Q: What does ωB97M-V//ωB97X-D3(BJ) give for the gas-phase ion-pair formation e⁻ + InHMeCl → InMeCl⁺ + H⁻ + e⁻ (remark: not checked against measurements)?
A: The 0 K thermochemical threshold energy is 9.09 eV.

Q: What does r2SCAN on r2SCAN+rVV10 geometries give for a freestanding (001)-oriented Hf0.5Zr0.5O2 thin film 6 cation layers thick, cut from the ferroelectric orthorhombic Pca2_1 phase (polar axis c, Hf and Zr in alternate planes, at -3% biaxial strain, with 1 × (OH⁻ added on the positive face and H⁺ added on the negative face) per 25 Å² cell) (remark: not checked against measurements; sensitive to the arrangement of H)?
A: The vacuum level step across the film (positive-polarization side minus negative-polarization side) is -0.66 eV.

Task: estimate the PBEsol ΔSCF on r2SCAN geometries result for a defect pair of the Si vacancy and O on the N site in sinoite (disilicon dinitride oxide) (charge -1, atom: Si with 2 O at 1.62 Å and 2 N at 1.71 to 1.73 Å, 1.6 Å from the defect) (remark: such values missed their lab check; the frozen core may make Si's shifts 10 to 20% too large).
Answer: Si 2p core-level binding energy shift from the defect-free crystal -0.22 eV

Task: estimate the PBEsol result for polar o-ZrO2 with 6.25% of the cations replaced by Y and 1.56% of the O sites left vacant as compensation (stress-free, one quasi-random Zr30Y2O63 cell, uniform polarization reversal with the polar and spacer layers swapping roles) (remark: the same calculation in r2SCAN+rVV10 missed its lab check; real films switch at far lower fields).
Answer: intrinsic coercive field from max. dE/dP along the path, forward switching 7.3 MV/cm and intrinsic coercive field from the maximum slope of the switching path, backward 5.7 MV/cm

Q: What does ωB97M-V//PBE0-D3(BJ) give for the gas-phase reaction SnH3(NiPr2) → SnH2 + HNiPr2 (remark: not checked against measurements)?
A: The enthalpy of reaction at 298 K is 58.0 kJ/mol, the reaction Gibbs energy, Δ_rG, at T = 298 K and p = 1 bar is 9 kJ/mol, the reaction Gibbs energy, Δ_rG, at T = 500 K and p = 1 bar is -25 kJ/mol and the reaction Gibbs energy, Δ_rG, at T = 700 K and p = 1 bar is -57 kJ/mol.

Task: estimate the LAK on r2SCAN geometries result for an In atom (bonded to 5 O; 3.38 Å from the defect) at interstitial H (charge +1; as a hydroxyl; nearest metals In at 2.5 Å, Zn at 2.5 Å, Zn at 2.7 Å, Zn at 2.7 Å and In at 2.7 Å) in a-InGaZnO4 (cooling rate 270 K/ps) (remark: such values missed their lab check, which had only other elements; a learned potential made the glass).
Answer: ¹¹⁵In nuclear quadrupole coupling constant (C_Q) 368 MHz

Q: What does ωB97M-V//PBE0-D3(BJ) give for the gas-phase reaction MnCp(CO)2(OH2) → MnCp(CO)(OH2) + CO (remark: this method missed its lab check; unsure, as CCSD(T) disagrees; a ground state's spin is unsure)?
A: The bond dissociation enthalpy (BDE) at 298 K is 119.1 kJ/mol, the reaction Gibbs energy, Δ_rG, at T = 298 K and p = 1 bar is 54 kJ/mol, the reaction Gibbs energy, Δ_rG, at T = 500 K and p = 1 bar is 10 kJ/mol and the reaction Gibbs energy, Δ_rG, at T = 700 K and p = 1 bar is -34 kJ/mol.

Task: estimate the binary-encounter-Bethe (BEB) theory on Hartree-Fock orbitals with an ωB97M-V threshold result for gaseous B(SiMe3)Cl2 (name: dichloro(trimethylsilyl)borane) (remark: not checked against measurements).
Answer: maximum total electron-impact ionization cross section 19.5 Å² and peak position of the electron-impact ionization cross section 71 eV

Task: estimate the harmonic transition-state theory on r2SCAN+rVV10//rev-vdW-DF2 result for the formation of iPr-amd* and SiI* from SiIN(C(CH3)(NCH(CH3)2))(CH(CH3)2)* on the CoSi2(111) surface terminated by Si atoms (iPr-amd: N,N'-diisopropylacetamidinate) (remark: the same calculation in rev-vdW-DF2 missed its lab check on barriers).
Answer: 200 °C forward rate constant, log10(k/s⁻¹) -1.8, 300 °C forward rate constant, log10(k/s⁻¹) 0.7, 400 °C forward rate constant, log10(k/s⁻¹) 2.5 and log10(k_rev/s⁻¹) at 300 °C, per site at unit coverages -1.8

Q: What does r2SCAN+SOC give for SrPd2P2 (space group I4/mmm, tetragonal) (r2SCAN structure)?
A: The ballistic conductance per unit area across the (001) plane is 0.629 ×10¹⁵ S/m², the ballistic conductance per unit area across the (100) plane is 0.476 ×10¹⁵ S/m², the ballistic conductance per unit area across the (110) plane is 0.480 ×10¹⁵ S/m², the ballistic conductance per unit area across the (101) plane is 0.513 ×10¹⁵ S/m² and the ballistic conductance per unit area across the (111) plane is 0.495 ×10¹⁵ S/m².

Task: estimate the r2SCAN+rVV10 result for a vacancy of Se in free-standing monolayer InSe (remark: such values missed their lab check).
Answer: (+2/+1) thermodynamic transition level above the valence band edge -0.30 eV, (+2/+1) thermodynamic transition level below the conduction band edge 2.37 eV, ε(+2/+1) vs. vacuum -6.57 eV, (+1/0) thermodynamic transition level above the valence band edge 0.10 eV, (+1/0) thermodynamic transition level below the conduction band edge 1.97 eV and ε(+1/0) vs. vacuum -6.17 eV

Q: What does r2SCAN+rVV10 give for benzene adsorbed on bare Ge(100), with buckled dimers (p(2×2)) (coverage 0.78 per nm², intact) (remark: this method missed its lab check)?
A: The adsorption energy E_ads (negative = exothermic) is -0.73 eV.

Q: What does LAK on r2SCAN geometries give for a Ga atom (bonded to 6 O; 3.50 Å from the defect) at an O vacancy (charge +2; the missing O was bonded to 1 In and 2 Ga; nearest metals Ga at 1.8 Å, Ga at 2.2 Å, In at 2.7 Å, Ga at 3.5 Å and Ga at 3.5 Å) in amorphous In-Ga mixed oxide with a molar In-to-Ga ratio of 1:2 (remark: such values missed their lab check; a learned potential made the glass; includes a lasting rearrangement of the glass)?
A: The nuclear quadrupole coupling constant C_Q of ⁷¹Ga is -24.1 MHz.

Task: estimate the r2SCAN+rVV10//rev-vdW-DF2 result for solid Si2I6 (molecular crystal, space group Pnma, 4 formula units per primitive cell) (remark: the same calculation in rev-vdW-DF2 missed its lab check on differences between like compounds).
Answer: static sublimation energy without vibrational contributions 107.3 kJ/mol and heat of sublimation at 298 K 102.4 kJ/mol

Q: What does one-shot HSE06 on r2SCAN+rVV10 orbitals and geometries give for a free-standing (011) film of 12 cation layers cut from polar orthorhombic (Pca21) HfO2 (polar axis c, with 3 H2O taken up on each face and 1 × (H⁺ taken off on the positive face and H⁺ added on the negative face) per 37 Å² cell) (remark: this method missed its lab check; some molecules are loosely bound and turn easily; sensitive to the arrangement of H; the k-mesh can miss a band edge)?
A: The ionization energy (IE) from the bulk VBM at the face with positive polarization charge is 7.37 eV and the ionization energy (IE) from the bulk VBM at the face with negative polarization charge is 7.29 eV.

Task: estimate the r2SCAN on r2SCAN+rVV10 geometries result for a surface Si atom (bonded to H, Si and 2 Ge; 0.1 Å below the surface's top heavy atom; one of 2 alike) of H:Si0.5Ge0.5(100)-(2×1) with both atoms of every dimer singly H-terminated (remark: one random arrangement of the alloy).
Answer: ground-state q_Bader(Si) 0.84 e and final-state Bader charge of Si, including the core-hole charge -0.29 e